First-principles data

Within PBEsol ΔSCF on r2SCAN geometries, Al on Zr's site next to Sr on Zr's site in monoclinic ZrO2 in P21/c (charge -3, atom: O with 1 Al at 1.81 Å, 1 Zr at 2.02 Å and 1 Sr at 2.39 Å, 1.8 Å from the defect) (remark: such values missed their lab check) is found to have a core-level O 1s binding-energy shift (relative to the same site in the perfect crystal) of -1.22 eV and a core-level O 1s binding-energy shift (relative to the mean over O's sites in the perfect crystal) of -1.44 eV.

A Zr–Ta defect pair (Zr_Hf–Ta_Hf) in monoclinic HfO2 (charge +1, atom: O with 1 Ta at 2.05 Å, 2 Hf at 2.19 to 2.29 Å and 1 Zr at 2.33 Å, 2.1 Å from the defect) was studied in r2SCAN ΔSCF (remark: such values missed their lab check), where its core-level O 1s binding-energy shift (relative to the same site in the perfect crystal) equals 0.38 eV, its core-level O 1s binding-energy shift (relative to the mean over O's sites in the perfect crystal) equals 0.63 eV, its initial-state part of the O 1s shift (relative to the same site in the perfect crystal) equals 0.52 eV and its final-state (screening) part of the O 1s shift (relative to the same site in the perfect crystal) equals -0.14 eV.